According to rev-vdW-DF2, Al(C2H5)2Cl on Al/Co-terminated CoAl(110) (remark: this method missed its lab check on binding energies) has a harmonic-oscillator adsorption free energy at 10 Pa, 200 °C of -0.41 eV, a harmonic-oscillator adsorption free energy at 10 Pa, 300 °C of -0.12 eV and a harmonic-oscillator adsorption free energy at 10 Pa, 400 °C of 0.16 eV.
According to optB88-vdW//rev-vdW-DF2, SiH2Cl2 bound to the Si-terminated (210) face of HfSi (unit cell with b < c < a) (remark: the same calculation in rev-vdW-DF2 missed its lab check on binding energies) has a harmonic-oscillator adsorption free energy at 10 Pa, 200 °C of -0.44 eV, a harmonic-oscillator adsorption free energy at 10 Pa, 300 °C of -0.18 eV and a harmonic-oscillator adsorption free energy at 10 Pa, 400 °C of 0.07 eV.
At the r2SCAN+rVV10//rev-vdW-DF2 level, CH3CH2CH2CH3 adsorbed on Ru(0001) (remark: the same calculation in rev-vdW-DF2 missed its lab check on binding energies) shows a harmonic-oscillator adsorption free energy at 10 Pa, 200 °C of 0.40 eV, a harmonic-oscillator adsorption free energy at 10 Pa, 300 °C of 0.63 eV and a harmonic-oscillator adsorption free energy at 10 Pa, 400 °C of 0.86 eV.
At the RPBE//rev-vdW-DF2 level, MoOCl3 on tetragonal MoSi2(112) with Si termination (remark: the same calculation in rev-vdW-DF2 missed its lab check on binding energies; some starts fell apart, so it may be short-lived) shows a harmonic-oscillator adsorption free energy at 10 Pa, 200 °C of 0.11 eV, a harmonic-oscillator adsorption free energy at 10 Pa, 300 °C of 0.42 eV and a harmonic-oscillator adsorption free energy at 10 Pa, 400 °C of 0.73 eV.
At the optB88-vdW//rev-vdW-DF2 level, CH3I adsorbed on the (110) facet of Al3Ta with Al as the terminating layer (remark: the same calculation in rev-vdW-DF2 missed its lab check on binding energies) shows a harmonic-oscillator adsorption free energy at 10 Pa, 200 °C of 0.59 eV, a harmonic-oscillator adsorption free energy at 10 Pa, 300 °C of 0.80 eV and a harmonic-oscillator adsorption free energy at 10 Pa, 400 °C of 1.01 eV.
According to rev-vdW-DF2, SiCl4 adsorbed on the Si-terminated C54 TiSi2(111) surface (remark: this method missed its lab check on binding energies) has a harmonic-oscillator adsorption free energy at 10 Pa, 200 °C of 0.79 eV, a harmonic-oscillator adsorption free energy at 10 Pa, 300 °C of 1.02 eV and a harmonic-oscillator adsorption free energy at 10 Pa, 400 °C of 1.25 eV.
According to rev-vdW-DF2, Al(N(CH3)2)2Cp adsorbed on Al-terminated Al3Ti(110) (remark: this method missed its lab check on binding energies) has a harmonic-oscillator adsorption free energy at 10 Pa, 200 °C of -1.03 eV, a harmonic-oscillator adsorption free energy at 10 Pa, 300 °C of -0.69 eV and a harmonic-oscillator adsorption free energy at 10 Pa, 400 °C of -0.35 eV.
At the optB88-vdW//rev-vdW-DF2 level, the Zn(C2H5)F/Mo(110) adsorption system (remark: the same calculation in rev-vdW-DF2 missed its lab check on binding energies; some starts fell apart, so it may be short-lived) shows a harmonic-oscillator adsorption free energy at 10 Pa, 200 °C of -0.58 eV, a harmonic-oscillator adsorption free energy at 10 Pa, 300 °C of -0.31 eV and a harmonic-oscillator adsorption free energy at 10 Pa, 400 °C of -0.05 eV.
At the r2SCAN+rVV10//rev-vdW-DF2 level, the BHF2/Ir(211) adsorption system (remark: the same calculation in rev-vdW-DF2 missed its lab check on binding energies; some starts fell apart, so it may be short-lived) shows a harmonic-oscillator adsorption free energy at 10 Pa, 200 °C of 0.70 eV, a harmonic-oscillator adsorption free energy at 10 Pa, 300 °C of 0.90 eV and a harmonic-oscillator adsorption free energy at 10 Pa, 400 °C of 1.10 eV.
At the RPBE//rev-vdW-DF2 level, AlHF2 on Al/Ni-terminated NiAl(110) (remark: the same calculation in rev-vdW-DF2 missed its lab check on binding energies) shows a harmonic-oscillator adsorption free energy at 10 Pa, 200 °C of -0.02 eV, a harmonic-oscillator adsorption free energy at 10 Pa, 300 °C of 0.23 eV and a harmonic-oscillator adsorption free energy at 10 Pa, 400 °C of 0.49 eV.
According to r2SCAN+rVV10//rev-vdW-DF2, HCHO adsorbed on Co(0001) (remark: the same calculation in rev-vdW-DF2 missed its lab check on binding energies) has a harmonic-oscillator adsorption free energy at 10 Pa, 200 °C of -0.09 eV, a harmonic-oscillator adsorption free energy at 10 Pa, 300 °C of 0.17 eV and a harmonic-oscillator adsorption free energy at 10 Pa, 400 °C of 0.42 eV.
At the RPBE//rev-vdW-DF2 level, Rh(CH2CHCHCH2)Cp adsorbed on Rh(111) (remark: the same calculation in rev-vdW-DF2 missed its lab check on binding energies; some starts fell apart, so it may be short-lived) shows a harmonic-oscillator adsorption free energy at 10 Pa, 200 °C of 0.74 eV, a harmonic-oscillator adsorption free energy at 10 Pa, 300 °C of 1.01 eV and a harmonic-oscillator adsorption free energy at 10 Pa, 400 °C of 1.29 eV.
According to rev-vdW-DF2, Si2Cl6 on a NiSi(010) surface terminated by both Ni and Si atoms (indexed with b < a < c) (remark: this method missed its lab check on binding energies) has a harmonic-oscillator adsorption free energy at 10 Pa, 200 °C of 0.77 eV, a harmonic-oscillator adsorption free energy at 10 Pa, 300 °C of 1.03 eV and a harmonic-oscillator adsorption free energy at 10 Pa, 400 °C of 1.28 eV.
According to r2SCAN+rVV10//rev-vdW-DF2, SiH3CH3 on the Sc/Si-terminated ScSi(010) surface (c < a < b setting) (remark: the same calculation in rev-vdW-DF2 missed its lab check on binding energies) has a harmonic-oscillator adsorption free energy at 10 Pa, 200 °C of -0.05 eV, a harmonic-oscillator adsorption free energy at 10 Pa, 300 °C of 0.19 eV and a harmonic-oscillator adsorption free energy at 10 Pa, 400 °C of 0.42 eV.
At the optB88-vdW//rev-vdW-DF2 level, Al(N(CH3)2)2Cp adsorbed on Al-terminated θ-CuAl2(001) (remark: the same calculation in rev-vdW-DF2 missed its lab check on binding energies) shows a harmonic-oscillator adsorption free energy at 10 Pa, 200 °C of -1.08 eV, a harmonic-oscillator adsorption free energy at 10 Pa, 300 °C of -0.75 eV and a harmonic-oscillator adsorption free energy at 10 Pa, 400 °C of -0.42 eV.
At the r2SCAN+rVV10//rev-vdW-DF2 level, Al(C2H5)Br2 adsorbed on Al/Sc-terminated Al3Sc(111) (remark: the same calculation in rev-vdW-DF2 missed its lab check on binding energies; some starts fell apart, so it may be short-lived) shows a harmonic-oscillator adsorption free energy at 10 Pa, 200 °C of -0.77 eV, a harmonic-oscillator adsorption free energy at 10 Pa, 300 °C of -0.50 eV and a harmonic-oscillator adsorption free energy at 10 Pa, 400 °C of -0.23 eV.